When Pb on the Ga site in β-gallium oxide in C2/m (octahedrally coordinated Ga site, charge state +1, 1×10²⁰ defects per cm³, relaxation time approximation at 300 K, excluding scattering by free carriers) is calculated with r2SCAN + T-matrix and Boltzmann transport (remark: this method missed its lab check on dopants that give free carriers; the defect's scattering is probably a little low), the phonon frequency at 50% cumulative lattice thermal conductivity is 2.0 THz and the cutoff phonon mean free path for 50% accumulation of κ_lat is 52 nm.

When a substitutional Ir atom in diamond (carbon) (-1 charge state, 1 × 10²⁰ defects per cm³, at 300 K within the relaxation time approximation, excluding scattering by free carriers) is calculated with r2SCAN + T-matrix and Boltzmann transport (remark: this method missed its lab check on dopants that give free carriers), the phonon frequency at 50% cumulative lattice thermal conductivity is 14 THz and the cutoff phonon mean free path for 50% accumulation of κ_lat is 84 nm.